DFT results

According to PBEsol, HfCrSb2 in P-3m1 (+1% biaxial strain in the (0001) plane) has a total magnetic moment per atom of 0.00 μB per atom.
At the PBEsol level, Ti3TaO8 in Immm shows a total magnetic moment per atom of 0.04 μB per atom.
According to LDA+U, CuGe₂SnO₅ in P3m1, #156 has a total magnetic moment per atom of 0.03 μB per atom.
According to LDA, Pd₂CuAgNi₂ in Amm2, #38 (remark: doubtful) has a total magnetic moment per atom of 0.24 μB per atom.
At the PBEsol level, SrCaHfMnO6 in Pmmm (on the lattice of SrCaTiMnO6) shows a total magnetic moment per atom of 0.30 μB per atom.
According to LAK, RuTiSrBaO₆ in P4mm, #99 (remark: doubtful) has a total magnetic moment per atom of 0.20 μB per atom.
At the PBE level, MnHgSSe in P3m1, #156 (remark: not the ground state) shows a total magnetic moment per atom of 1.24 μB per atom.
According to PBEsol, RuTiO₄ in P2₁/c, #14 ([001], [010] shear strain component = +3.38%) has a total magnetic moment per atom of 0.08 μB per atom.
At the HSE06+D3(BJ)-ATM level, MoTiNb₂O₈ in Cm, #8 (remark: not the ground state) shows a total magnetic moment per atom of 0.21 μB per atom.
According to vdW-DF-C09, V₂MnCuSe₇ in C2, #5 has a total magnetic moment per atom of 0.39 μB per atom.
According to PBE, Sn₂Mn₅Ti in Amm2, #38 (remark: doubtful) has a total magnetic moment per atom of 1.16 μB per atom.
At the BLYP level, cobalt rhodium oxide in Fd3̄m, #227 (+2% biaxial strain parallel to (001)) shows a total magnetic moment per atom of 0.00 μB per atom.
According to PBE, AlTiO3 in P3m1 has a total magnetic moment per atom of 0.20 μB per atom.
According to PBEsol, Ni₅Fe₂ in C2/m, #12 (ε_biax = +4.5% in the (001) plane, all other strains zero) has a total magnetic moment per atom of 1.22 μB per atom.
At the PBEsol level, Fe7Pt in Cmmm shows a total magnetic moment per atom of 2.31 μB per atom.
According to PW91, Co₃W in P6₃/mmc, #194 (keeping the WRu₃ lattice) has a total magnetic moment per atom of 0.36 μB per atom.